Computed values

At the LDA (VWN) level, PtCu$_{4}$Ni$_{2}$ (P$\bar{1}$, #2) shows a DOS near E$_{F}$ (about ±0.2 eV) of 0.731 states/eV per atom.

According to HLE17, CsSnTe$_{2}$ (I4/mcm, #140) has a DOS near E$_{F}$ (about ±0.2 eV) of 0.478 states/eV per atom.

At the DFT (r2SCAN) level, MnCoZn4 (Immm) shows a DOS near E$_{F}$ (about ±0.2 eV) of 0.343 states/eV per atom, a spin polarization around the Fermi energy of -32.56 % and a highest spin magnetic moment among all atomic sites of 3.825 μB.

According to DFT (r2SCAN), TiPdNi$_{2}$Ge$_{2}$ (P4mm, #99) has a bulk modulus B of 160 GPa.